Simulation summary

optB88-vdW on rev-vdW-DF2 geometries predicts that an ordered monolayer of the carboxylic acid C7HF5O2 (R-COOH → RCOO* + ½ H2, R = pentafluorophenyl) on bare Al(111) (remark: this kind of calculation missed its lab check) has a grafting density giving the lowest per-molecule energy (of 2.9, 3.63 and 4.15) of 4.15 molecules/nm².

r2SCAN+rVV10 on rev-vdW-DF2 geometries predicts that an ordered monolayer of the phosphonic acid C10H6F17O3P (R-PO(OH)2 → RPO3H* + H*, R = 1H,1H,2H,2H-perfluorodecyl, H* on a surface anion) on bare tetragonal SrTiO3(001), SrO-ended (remark: this kind of calculation missed its lab check; at one density or more, protons moved, so the layer isn't quite the equation's product; at one density or more, includes a rearrangement of the surface) has a grafting density giving the lowest per-molecule energy (of 1.65, 2.2 and 3.3) of 1.65 molecules/nm².

BEEF-vdW on rev-vdW-DF2 geometries predicts that an ordered monolayer of the phosphonic acid C12H11O3P (R-PO(OH)2 → RPO3H* + ½ H2, R = biphenyl-4-yl) on bare Pt(111) (remark: this kind of calculation missed its lab check; at one density or more, includes a rearrangement of the surface) has a grafting density giving the lowest per-molecule energy (of 3.75, 4.28 and 5) of 3.75 molecules/nm².

BEEF-vdW on rev-vdW-DF2 geometries gives an ordered monolayer of the silanetriol C10H7F17O3Si (O-H* + R-Si(OH)3 → O-Si(OH)2R* + H2O, R = 1H,1H,2H,2H-perfluorodecyl) on 4H-SiC(0001), with one OH on each top Si atom (remark: this kind of calculation missed its lab check; on the hexagonally stacked one of this polytype's two terraces; the silanes aren't cross-linked; at one density or more, the reference surface relaxed to a lower form) a grafting density giving the lowest per-molecule energy (of 2.44, 3.05 and 3.49) of 2.44 molecules/nm².

optB88-vdW on rev-vdW-DF2 geometries predicts that an ordered monolayer of the sulfonic acid C18H38O3S (R-SO3H → RSO3* + ½ H2, R = octadecyl) on clean Ta(110) (remark: this kind of calculation missed its lab check) has a grafting density giving the lowest per-molecule energy (of 3.72, 4.35 and 5.21) of 3.72 molecules/nm².

optB88-vdW on rev-vdW-DF2 geometries predicts that an ordered monolayer of the amine C6H7N (R-NH2 → RNH2*, R = phenyl) on clean Ni(111) (remark: this kind of calculation missed its lab check) has a grafting density giving the lowest per-molecule energy (of 3.21, 3.85 and 4.81) of 3.21 molecules/nm².

rev-vdW-DF2 predicts that an ordered monolayer of the carboxylic acid C9H18O2 (R-COOH → RCOO* + ½ H2, R = octyl) on bare NiAl(110) (remark: this kind of calculation missed its lab check) has a grafting density σ with the lower energy per molecule (tested at 3.46 and 4.33) of 4.33 molecules/nm².

r2SCAN+rVV10 on rev-vdW-DF2 geometries predicts that an ordered monolayer of the silanetriol C10H7F17O3Si (O-H* + R-Si(OH)3 → O-Si(OH)2R* + H2O, R = 1H,1H,2H,2H-perfluorodecyl) on hydroxylated m-HfO2(001), 7.6 bridging OH groups per nm² (remark: this kind of calculation missed its lab check; the silanes aren't cross-linked) has a grafting density σ with the lower energy per molecule (tested at 2.53 and 3.79) of 3.79 molecules/nm².